ZrPd2 (I4/mmm): calculated and measured properties

### Lattice constant c
| source | value | notes |
|---|---|---|
| DFT-r2SCAN | 8.683 Å | calculated |
| DFT-PBEsol | 8.609 Å | calculated |
| experiment | 8.644 Å | MoSi2 type |

### Lattice constant a
| source | value | notes |
|---|---|---|
| DFT-r2SCAN | 3.444 Å | calculated |
| DFT-PBEsol | 3.416 Å | calculated |
| experiment | 3.41 Å | MoSi2 type |